* TaVN2 (space group P-6): SevenNet-0 (machine-learned potential) (remark: without LO-TO splitting) highest-frequency Γ mode without LO–TO splitting 582 1/cm
* In3PAs2 (space group Imm2): GFN1-xTB (tight binding) (remark: without LO-TO splitting) highest-frequency Γ mode without LO–TO splitting 326 1/cm